Simulation summary

orthorhombic ZrTaV2Co2 [Amm2] by PBE => lattice parameter a 8.200 Å, b 5.029 Å, c-axis length 8.422 Å
orthorhombic Ti4CN3 [Cmmm], uniaxial strain ∥ [001]: +3.6% by PBE => electronic density of states near the Fermi level (within about 0.2 eV) 0.395 states/eV per atom, ΔE vs. the undeformed cell 16.83 meV atom⁻¹, uniaxial stress σ (positive in tension) 15.16 GPa
Pt3Si7 [Im-3m] by LDA => electronic density of states near the Fermi level (within about 0.4 eV) 0.300 states/eV per atom
VNbO4 [Cmmm], at 4 GPa by PBE => volume per atom 11 A^3/atom